Formula, Symmetry, Case, Theory, Result
orthorhombic AlGaO₃, Pna2₁, Hᵢ center, DFT-HSE06, (+1/-1) level relative to the valence band maximum 4.80 eV; (+1/-1) level's depth below the conduction band minimum 0.48 eV
rhombohedral Al₆Ge₅, R3̄c, "As(Ge) center, multiplicity 12, Wyckoff letter c, fractional position 0, 0, 0.14", DFT-HSE06, (+1/0) level relative to the valence band maximum 0.83 eV; (+1/0) level's depth below the conduction band minimum 0.00 eV